Simulation summary

Q: What does GGA-PBEsol give for SrCu4Ag (F-43m) (on the lattice of SrPd4Ag)?
A: The mean density of states in a window of roughly ±0.2 eV centred on EF is 0.527 states/eV per atom, the Drude ħω_p (rms average over x, y and z) is 4.578 eV and the ρ0λ averaged over transport directions is 14.49 10⁻¹⁶ Ω m².

Task: estimate the HSE result for monoclinic AlIn2Se2P2 (#12).
Answer: mean density of states in a window of roughly ±0.2 eV centred on EF 0.238 states/eV per atom

Task: estimate the r2SCAN-L result for tetragonal MoVAl6 (#123).
Answer: mean density of states in a window of roughly ±0.2 eV centred on EF 0.489 states/eV per atom

Q: What does WC give for CrCo3 (Pm-3m)?
A: The mean density of states in a window of roughly ±0.2 eV centred on EF is 1.465 states/eV per atom and the average electron speed at the Fermi level is 2.105 10⁵ m/s.

Q: What does LDA give for Sr2N2H (C2/c)?
A: The mean density of states in a window of roughly ±0.2 eV centred on EF is 0.398 states/eV per atom.

Task: estimate the optB88-vdW result for orthorhombic TiVWSi6 (#42).
Answer: mean density of states in a window of roughly ±0.2 eV centred on EF 0.307 states/eV per atom

Task: estimate the HSE result for rhombohedral InGaPSb (#160).
Answer: mean density of states in a window of roughly ±0.2 eV centred on EF 0.036 states/eV per atom

Q: What does mBEEF give for rhombohedral Si5C3 (#160)?
A: The mean density of states in a window of roughly ±0.2 eV centred on EF is 0.152 states/eV per atom.

Q: What does optPBE-vdW give for tetragonal Sc3AgGa2 (#123)?
A: The mean density of states in a window of roughly ±0.2 eV centred on EF is 0.714 states/eV per atom.

Task: estimate the GGA-PBEsol result for orthorhombic TaWB (#63).
Answer: mean density of states in a window of roughly ±0.2 eV centred on EF 0.304 states/eV per atom, Hill shear modulus 192.2 GPa, aggregate Young's modulus Y (VRH) 478.1 GPa, Drude ħω_p (rms average over x, y and z) 4.671 eV, ρ0λ averaged over transport directions 14.72 10⁻¹⁶ Ω m² and VRH Poisson's ratio 0.243

Q: What does rSCAN give for hexagonal Y3CuAl5 (#189)?
A: The mean density of states in a window of roughly ±0.2 eV centred on EF is 0.391 states/eV per atom.

Task: estimate the vdW-DF-cx result for rhombohedral Y2Ir3Zn (#166).
Answer: mean density of states in a window of roughly ±0.2 eV centred on EF 0.662 states/eV per atom

Task: estimate the PBEsol+SOC result for β-Pt2Si.
Answer: mean density of states in a window of roughly ±0.2 eV centred on EF 0.216 states/eV per atom

Task: estimate the SCAN result for ScNbW4 (F-43m) (on the lattice of ScZrW4).
Answer: mean density of states in a window of roughly ±0.2 eV centred on EF 0.382 states/eV per atom

Q: What does HSE give for Au5SiP (P4/mmm)?
A: The mean density of states in a window of roughly ±0.2 eV centred on EF is 0.250 states/eV per atom.

Q: What does HSE give for trigonal NbAlN2 (#156)?
A: The mean density of states in a window of roughly ±0.2 eV centred on EF is 0.359 states/eV per atom and the average electron speed at the Fermi level is 3.624 10⁵ m/s.

Task: estimate the r²SCAN result for hexagonal AuCu5 (#189).
Answer: mean density of states in a window of roughly ±0.2 eV centred on EF 0.311 states/eV per atom, Drude ħω_p (rms average over x, y and z) 8.113 eV, ab-plane unscreened plasma frequency 8.138 eV, ωp ∥ c 8.062 eV, ρ0λ averaged over transport directions 7.723 10⁻¹⁶ Ω m² and in-plane ρλ product 7.497 10⁻¹⁶ Ω m²

Task: estimate the HISS result for ThSi2-type YSi2 (I41/amd) (+0.5% biaxial strain in the (001) plane).
Answer: mean density of states in a window of roughly ±0.2 eV centred on EF 0.284 states/eV per atom

Q: What does r²SCAN give for WPd4 (I4/mmm) (remark: doubtful)?
A: The mean density of states in a window of roughly ±0.2 eV centred on EF is 0.899 states/eV per atom.

Q: What does GGA-PBEsol give for hexagonal VMo3N4 (#187) (applied [0001]–[1-100] shear of +1.2%)?
A: The mean density of states in a window of roughly ±0.2 eV centred on EF is 0.364 states/eV per atom, the energy difference ΔE with respect to the unstrained lattice is 1.076 meV per atom and the shear stress is 3.062 GPa.

Q: What does AM05 give for hcp Ga (#194)?
A: The mean density of states in a window of roughly ±0.2 eV centred on EF is 0.382 states/eV per atom, the average electron speed at the Fermi level is 16.29 10⁵ m/s, the Drude ħω_p (rms average over x, y and z) is 12.79 eV, the ab-plane unscreened plasma frequency is 12.72 eV, the ωp ∥ c is 12.92 eV and the ρ0λ averaged over transport directions is 5.183 10⁻¹⁶ Ω m².

Q: What does GGA-PBEsol give for monoclinic Ca2Ga3Al (#8)?
A: The mean density of states in a window of roughly ±0.2 eV centred on EF is 0.351 states/eV per atom, the Hill shear modulus is 36.88 GPa, the aggregate Young's modulus Y (VRH) is 90.55 GPa, the VRH Poisson's ratio is 0.228, the polycrystalline longitudinal sound velocity is 4.987 km/s and the transverse wave speed cT in a polycrystalline solid is 2.961 km/s.

Q: What does HSE give for SnNb3C2Ge2 (Pmm2)?
A: The mean density of states in a window of roughly ±0.2 eV centred on EF is 0.520 states/eV per atom.

Task: estimate the HSE result for hexagonal SrPt2Zn3 (#191) (applied [11-20]–[1-100] shear of +3.38%).
Answer: mean density of states in a window of roughly ±0.2 eV centred on EF 0.321 states/eV per atom, energy difference ΔE with respect to the unstrained lattice 2.555 meV per atom and shear stress 1.264 GPa